Within HSE06 ΔSCF on r2SCAN+rVV10 geometries, a surface Al atom (bonded to 4 O and F, and to F of the adsorbate; 1.7 Å below the adsorbate-free surface's top heavy atom) beside intact adsorbed XeF2 on amorphous Al2O3 with 7.2 F per nm² (coverage 0.90 per nm²) (remark: its lab check passed, but had no case like this; one small patch, and a learned potential made the glass; the surface is metastable, as it has a lower form; its calibration, in a metal, may not carry over; at best metastable, as a reacted form is lower) is found to have an Al 2p3/2 core ionization energy (relative to the vacuum level of the surface with no adsorbate, calibrated using one experimental peak) of 81.92 eV.